{"formula": "trigonal CSiO4", "sg": "P321", "xc": "LDA", "remark": "doubtful: it includes the strain energy of another functional's geometry", "heat of formation [eV atom⁻¹]": -1.98}
{"formula": "zinc-blende ZnS", "xc": "vdW-DF-cx", "ΔE relative to P63mc [meV per atom]": 0.09}
{"formula": "ferroelectric lithium niobate", "sg": "R3c", "experiment": "band gap 4.0 eV (approximate)", "xc": "HSE06@PBE", "computed electronic band gap [eV]": 5.45}
{"formula": "zirconium diselenide (ZrSe2)", "case": "sheet", "xc": "PBEsol", "remark": "without LO-TO splitting", "highest phonon wavenumber at q = 0 (without LO–TO splitting) [cm-1]": 257}
{"formula": "orthorhombic LiLa4NiO8", "sg": "Cmmm", "xc": "r2SCAN", "highest spin magnetic moment among all atomic sites [μ_B]": 0.830}
{"formula": "2H delafossite copper indium oxide", "case": "+2.4% (0001) biaxial strain", "xc": "PBE", "strain perpendicular to the (0001) plane [%]": -1.461}
{"formula": "monoclinic Ba2LaTaO6", "sg": "C2/m", "xc": "PBEsol", "VRH shear modulus G [GPa]": 44.28, "Young's modulus (Voigt–Reuss–Hill average) [GPa]": 119.4, "VRH Poisson's ratio": 0.349, "longitudinal wave speed cL in a polycrystal [km/s]": 5.131, "transverse wave speed cT in a polycrystalline solid [km/s]": 2.473}
{"formula": "V2Sn2S7Se", "sg": "P3m1", "xc": "r²SCAN+D3(BJ)-ATM", "highest spin magnetic moment among all atomic sites [μ_B]": 1.262}
{"formula": "rhombohedral Li2MnV3O8", "sg": "R3m", "case": "under 2 GPa", "xc": "PBE", "a-axis lattice constant [Å]": 5.771, "unit-cell edge length c [Å]": 14.71, "D_calc [g/cm^3]": 4.105, "average nearest-neighbour interatomic distance [Å]": 1.939, "minimum distance from Li to its nearest neighbors [Å]": 1.910, "longest Li–X distance (X = first-shell neighbor) [Å]": 2.092}
{"formula": "triclinic potassium orthostannate (K4SnO4)", "sg": "P-1", "xc": "revPBE", "remark": "doubtful: it includes the strain energy of another functional's geometry", "heat of formation [eV atom⁻¹]": -1.39}
{"formula": "cubic SrTiO3", "sg": "Pm-3m", "case": "+1.6% uniaxial strain along [111]", "xc": "PBE", "E_strained − E_unstrained [meV per atom]": 2.510, "uniaxial normal stress (compression negative) [GPa]": 4.251}
{"formula": "orthorhombic CoSiH3", "sg": "Cmcm", "case": "under 4 GPa", "xc": "rVV10", "DOS near EF (about ±0.2 eV) [states/eV per atom]": 0.117}